First-principles data

At the DFT-PBEsol level, AgGa2In2Li2NaS8 (space group C2) shows a mean distance from Na to its 4 nearest neighbours of 2.632 Å and a mean distance from Ag to its 4 nearest neighbours of 2.521 Å. At the DFT (r2SCAN) level, ordered K0.5Na0.25Li0.25AgI2 (space group P222) shows a mean distance from Na to its 4 nearest neighbours of 3.003 Å.